Simulation summary

1. KCaVCl6 (P-31c, #163): r2SCAN+U+rVV10 V_zz at the K nucleus -0.52 ×10²¹ V/m², K quadrupolar asymmetry parameter η_Q 0.00, K quadrupolar coupling constant C_Q (absolute value) 0.763 MHz, highest-frequency K NQR line 0.382 MHz, V_zz at the Ca nucleus 1.29 ×10²¹ V/m², Ca quadrupolar asymmetry parameter η_Q 0.00
2. Sr2Ag5Ga4 (Fmmm): r²SCAN V_zz at the Sr nucleus 3.45 ×10²¹ V/m², Sr quadrupolar asymmetry parameter η_Q 0.22, Sr quadrupolar coupling constant C_Q (absolute value) 25.4 MHz, highest-frequency Sr NQR line 4.22 MHz, V_zz at the Ga nucleus -6.88 ×10²¹ V/m², Ga quadrupolar asymmetry parameter η_Q 0.40
3. K2AgSb (Cmcm, #63): r2SCAN+rVV10 V_zz at the Sb nucleus -9.28 ×10²¹ V/m², Sb quadrupolar asymmetry parameter η_Q 0.77, Sb quadrupolar coupling constant C_Q (absolute value) 122 MHz, highest-frequency Sb NQR line 33.5 MHz
4. Rh4Ge3P (Pm, #6): r²SCAN V_zz at the P nucleus -4.24 ×10²¹ V/m², P quadrupolar asymmetry parameter η_Q 0.46
5. GdMgB5O10 (P21/c, #14): r²SCAN V_zz at the Gd nucleus -21.5 ×10²¹ V/m², Gd quadrupolar asymmetry parameter η_Q 0.43, Gd quadrupolar coupling constant C_Q (absolute value) 660 MHz, highest-frequency Gd NQR line 340 MHz, V_zz at the Mg nucleus 1.69 ×10²¹ V/m², Mg quadrupolar asymmetry parameter η_Q 0.38
6. ordered Sr0.5Ca1.5Au (C2/m, #12): r²SCAN V_zz at the Sr nucleus 3.77 ×10²¹ V/m², Sr quadrupolar asymmetry parameter η_Q 0.60, Sr quadrupolar coupling constant C_Q (absolute value) 27.8 MHz, highest-frequency Sr NQR line 4.49 MHz
7. Hf4AgN2 (Cmcm, #63): r²SCAN V_zz at the Ag nucleus 9.46 ×10²¹ V/m², Ag quadrupolar asymmetry parameter η_Q 0.56, V_zz at the N nucleus 0.44 ×10²¹ V/m², N quadrupolar asymmetry parameter η_Q 0.96, N quadrupolar coupling constant C_Q (absolute value) 0.216 MHz, highest-frequency N NQR line 0.214 MHz
8. Gd3VO5(OH)3 (P21/m, #11): r2SCAN+U V_zz at the V nucleus 11.5 ×10²¹ V/m², V quadrupolar asymmetry parameter η_Q 0.06, V quadrupolar coupling constant C_Q (absolute value) 14.5 MHz, highest-frequency V NQR line 3.11 MHz